1. ZnF2(110) slab, ligand transfer F* + SiBr4 → Br* + SiFBr3, which hands Br to a top Zn atom (originally bonded to 5 F), 1.65 nm² cell: rev-vdW-DF2//r²SCAN+rVV10 (remark: r2SCAN+rVV10 missed its lab check on barriers; a more strongly bound state lies off this path) overall barrier including desorption (largest rise from any state to a later one) 0.63 eV